Li2N2Zr (P-3m1) by r2SCAN meta-GGA -> atomic volume 10.1 A^3/atom
CsSrTe4Y2 (R-3m), (0001) facet, terminated at a different atomic plane by DFT (PBE) -> surface formation energy 0.40 J m⁻²
GeP2S6Zn (P-31c) by r2SCAN meta-GGA -> magnetic moment 0.00 μB per atom
Cl3CuO2Y2 (P21/m), (001) facet by r²SCAN+rVV10 -> surface formation energy 0.14 J m⁻²